{"formula": "[Ba(NH3)(OH)(H2O)6]+ (solvent: water)", "case": "distorted dodecahedral, singlet", "xc": "B3LYP-D4/C-PCM with no outer waters", "highest normal-mode frequency (harmonic) [1/cm]": 3852}
{"formula": "Fe(C6H12NO4)(H2O)2²⁺ (aq)", "case": "distorted octahedral, sextet, ligand bound by 2 alcohol OH, 1 amine N and 1 carboxyl O, protonated at coordinated alcohol O ×2; ligand, in any protonation state: bicinate", "xc": "ωB97M-V/SMD//B3LYP-D4 with no outer waters", "Fe–ligand Wiberg bond order (carboxyl O donor)": 0.41, "WBI(Fe–OH), ligand alcohol": 0.24, "Fe–N(amine) Wiberg bond index": 0.29, "minimum iron–water Wiberg bond index": 0.21, "highest WBI among the Fe–H2O bonds": 0.24}
{"formula": "(Sr, Nb) co-doped monoclinic Hf0.5Zr0.5O2 (P21/c) with 6.25% Sr and 12.5% Nb on the cation sites", "case": "stress-free, one quasi-random Hf13Zr13Nb4Sr2O64 cell", "xc": "r2SCAN+rVV10", "remark": "not checked against measurements", "bulk modulus K (VRH) [GPa]": 167, "modulus of rigidity (Hill average) [GPa]": 91}
{"formula": "amorphous InGaZnO4", "case": "O atom (bonded to 2 Ga and 1 Zn; 2.74 Å from the defect) at an O vacancy with one H 2.3 Å away (charge -1; as H on metal; the missing O was bonded to 1 In and 2 Ga; the metals nearest to the vacant site are Ga at 1.5 Å, Zn at 1.6 Å, Zn at 2.3 Å, Ga at 2.5 Å and Ga at 3.0 Å)", "xc": "LAK on r2SCAN geometries", "remark": "such values missed their lab check; a learned potential made the glass; metals trap two of the electrons, and in HSE06 such forms are almost never as stable as charge +1", "¹⁷O quadrupolar coupling constant C_Q [MHz]": 3.82}
{"formula": "cassiterite (SnO2)", "case": "Cu substitutional on Sn, charge 0, spin 3/2, about C2v symmetry, nucleus: Sn with 6 O at 2.05 to 2.09 Å, 3.15 Å from the atom with the most spin, mean of 2 alike", "xc": "PBEsol on HSE06 geometries", "remark": "the ground state is unsure; the isotropic part lacks core polarization", "isotropic component of the tin-119 hyperfine tensor [MHz]": 68.2, "axial component b of the tin-119 hyperfine tensor (A∥ = A_iso + 2b) [MHz]": -1.67}
{"formula": "Co", "sg": "Fm-3m", "case": "kink in the step along [011] on the (100) surface, unreconstructed, from the vicinal (11 -2 1) surface with kinks 7.3 Å apart and terraces 9.0 Å wide, for the Co atom with 6 neighbours within 2.94 Å", "xc": "GGA-PBEsol", "displacement u⊥ from the bulk lattice site (normal to the vicinal plane, positive outwards) [Å]": -0.15, "mean bond-length relaxation (d − d_bulk)/d_bulk [%]": -3.0, "occupied d-band center relative to the Fermi level [eV]": -2.06, "magnetic moment on the atom [Bohr magnetons]": 1.88}
{"formula": "N-on-O substitutional defect near the amorphous HfO2/amorphous InGa3Zn2O8 heterointerface", "case": "2.3 Å into the amorphous InGa3Zn2O8 from interface 1, at a site bonded to 2 Ga + 1 In, Fermi level at the VBM of amorphous InGa3Zn2O8, against N2 molecules and O2 molecules", "xc": "HISS", "remark": "one site in one model; includes a wider rearrangement of the stack; not converged with the cell's size; not checked against measurements", "defect formation energy E_f for q = +3 [eV]": -4.14, "defect formation energy E_f for q = +2 [eV]": -1.22, "defect formation energy E_f for q = +1 [eV]": 1.45, "defect formation energy E_f for q = -1 [eV]": 7.62}
{"formula": "interstitially incorporated C close to where the SiO2 film meets the 4H-SiC(1-100) substrate", "case": "1.0 Å into the amorphous SiO2 from interface 2, bonded to 1 C + 3 Si at charge +2, bonded to 1 C + 2 Si at charge -2", "xc": "HISS", "remark": "one site in one model; one charge is only metastable; includes a wider rearrangement of the stack; the defect moves or rebonds away from this site; not converged with the cell's size; its depth differs with its charge; the same calculation in HSE06 missed its lab check", "(0/-2) charge transition level above the VBM of 4H-SiC [eV]": 4.32}
{"formula": "loss of one H atom from adsorbed CH3CH(CH2)CH3 to the surface, forming CH3C(CH2)CH3* and H*, on Al-terminated Ni2Al3(10-11)", "xc": "optB88-vdW//rev-vdW-DF2", "remark": "not checked against measurements", "reaction energy with each species adsorbed separately [eV]": -0.22}
{"formula": "amorphous indium-zinc oxide (1:5 In:Zn)", "case": "Zn atom (bonded to 4 O; 3.79 Å from the defect) at an O vacancy holding one H (charge -1; as H on metal; the missing O was bonded to 4 Zn; nearest metals Zn at 1.7 Å, Zn at 1.8 Å, Zn at 1.9 Å, Zn at 2.1 Å and Zn at 3.2 Å)", "xc": "HSE06 on r2SCAN geometries", "remark": "such values missed their lab check; a learned potential made the glass; it may ionize in a larger cell; metals trap two of the electrons, and in HSE06 such forms are almost never as stable as charge +1", "⁶⁷Zn quadrupolar coupling constant C_Q [MHz]": -24.1}
{"formula": "In diffusion along the coincidence interface of Cu(111) with N-terminated TiN(111)", "case": "matched at 4:3 surface cells, rotated by 30°, TiN strained by -2.4% and -2.4%", "xc": "r2SCAN meta-GGA", "remark": "this method missed its lab check; an idealized interface", "activation enthalpy of diffusion in the [-101] direction, including any defect formation enthalpy [eV]": 0.87, "activation enthalpy of diffusion in the [1-21] direction, including any defect formation enthalpy [eV]": 0.87, "change in diffusion activation energy from bulk to boundary (direction of lowest activation energy) [eV]": -0.83, "lowest grain-boundary diffusion activation energy relative to bulk, including the segregation energy [eV]": -0.86}
{"formula": "interstitially incorporated Zr in amorphous Pd80Si20", "case": "relaxed from the largest voids, mean over sites", "xc": "PBEsol on r2SCAN geometries", "remark": "not checked against measurements; a learned potential made the glass; other atoms move most in some hops", "E_sol(TS) of the lowest-barrier hop, ref. bulk Zr [eV]": -0.56}